Calculated properties

crystal; space group; case; functional; remark; substitutional energy [eV]
hexagonal lanthana; P-3m1, #164; substitutional titanium on the lanthanum site, on 1 of 18 sublattice sites; GGA-PBEsol; -; 2.44
Ti10Sn7; P-31m, #162; substitutional vanadium on the titanium site (14-fold site), on 1 of 20 sublattice sites; PET-OMAD-S (machine-learned potential); -; 0.75
InGa3Al4As8; Cm; Ge substituting for As (site 5 of 8), 1 in 24; GGA-PBEsol; doubtful; 1.65
Hf5Te4; I4/m, #87; substitutional phosphorus on the tellurium site, on 1 of 12 sublattice sites; MACE-MPA-0 (machine-learned potential); -; -0.59
Ga3Al3PSb5; Pmm2, #25; substitutional tellurium on the antimony site (site 4 of 5), on 1 of 10 sublattice sites; GGA-PBEsol; doubtful; 0.20
Ca2RuIrSn4; Amm2; Cu substituting for Ir, 1 in 4; r2SCAN+rVV10; doubtful: it includes the strain energy of another functional's geometry; 0.92
LaPt4Ni; P-31m; Ga substituting for Pt (6-fold site), 1 in 24; r²SCAN; -; -0.39
HfTiSSe3; -; substitutional vanadium on the titanium site in a sheet, on 1 of 6 sublattice sites; HSE; -; 1.30
ZrMnGa5; P4/mmm, #123; substitutional tantalum on the zirconium site, on 1 of 4 sublattice sites; GGA-PBEsol; doubtful; 1.77
rhombohedral molybdenum diboride; -; substitutional sodium on the molybdenum site, on 1 of 8 sublattice sites; TM; doubtful: it includes the strain energy of another functional's geometry; 3.83
nickel aluminum oxide; I4_1/amd, #141; substitutional manganese on the nickel site, on 1 of 4 sublattice sites; MS-B86bl; doubtful: it includes the strain energy of another functional's geometry; -2.35
Cd3SnSe4; I-42m, #121; substitutional thallium on the tin site, on 1 of 4 sublattice sites; r2SCAN+D3(BJ); -; -0.11